First-principles data

| compound | symmetry | system | functional | remark | result |
|---|---|---|---|---|---|
| FeRu3 | Pm-3m | - | PBEsol | - | calculated band-gap energy 0.00 eV |
| ordered Hf₀.₅Zr₂.₅SiO₈ | I4̄m2, No. 119 | - | MACE-MPA-0+D3(BJ) (machine-learned potential) | - | transverse wave speed cT in a polycrystalline solid 3.748 km/s; Debye temperature (elastic) 567.0 K |
| TiSSe | R3m | sheet, 3 layers | PBE+D3(BJ) | doubtful: the smearing may have much effect on the result | IP 6.13 eV |
| Co | - | thin (111)-oriented layer, ca. 14 Å thick, outermost cobalt exchanged for rhodium | LDA (VWN) | - | DOS within ~0.2 eV of EF 1.351 states/eV per atom; spin polarisation in the vicinity of the Fermi level -39.09 %; maximum site-projected spin moment 1.791 μB |
| WGeSi | C2/m, No. 12 | neutral W vacancy (V_{W}), calculated in a cell of 36 atoms | PBE | - | DOS within ~0.4 eV of EF 0.178 states/eV per atom |
| InGaS₃(010) surface | Cc, No. 9 | slab thickness = 13.3 Å | PBE | - | CBM depth below vacuum 4.37 eV |
| PdAu₂ | Cmcm, No. 63 | - | PBE | - | lattice constant a 4.072 Å; unit-cell edge length b 12.22 Å; c 4.096 Å; mass per unit volume 16.30 g cm⁻³; mean nearest-neighbour (NN) spacing 2.866 Å; separation of the closest pair of atoms 2.855 Å |
| HfNbCN | R3m | (11-20) surface, 6.4 Å film | PBE | - | E_surf 2.85 J/m2 |
| TiVGe2Si2 | C2 | (100) surface, 4.2 Å film | PBEsol | - | E_surf 1.62 J/m2 |
| M'-YTaO₄(010) surface | P2/c, No. 13 | slab thickness = 5.4 Å | PBE | - | CBM depth below vacuum 2.78 eV |
| Ga₃Al₄As₇ | Cm, No. 8 | Zn incorporated on the Ga sublattice (Zn_{Ga}) (site 2 of 3), on 1 of 9 sublattice sites | PET-OMAD-S (machine-learned potential) | - | substitution energy E_sub 0.63 eV |
| TaWS₃Se | P3m1, No. 156 | Sb incorporated on the Se sublattice (Sb_{Se}), on 1 of 4 sublattice sites | r2SCAN+D3(BJ) | - | substitution energy E_sub 2.32 eV |